Calculated properties

We ran r2SCAN on W impurity at the coincidence-matched Rh(111)/Ta(110) (bcc) heterointerface (minimum-energy site, one solute / 0.75 nm², 6:5 surface supercell match, θ = 19.5°, Ta strains -0.4% and -2.4%) (remark: an idealized interface, with no sites tried inside the Ta) and found that its shortest W-Rh distance from the solute is 2.61 Å, its Bader charge of the W solute is 1.17 e and its Voronoi volume of the W solute is 13.5 Å³.